Computed values

## rhombohedral cobalt tin chloride CoSnCl6 (#148)
N12 results
total magnetic moment per atom: 0.38 μ_B/atom

## tetragonal Co-Mn-Ru-Ni compound Co3Mn2Ru2Ni (#115)
v2-sregTM results
total magnetic moment per atom: 0.63 μ_B/atom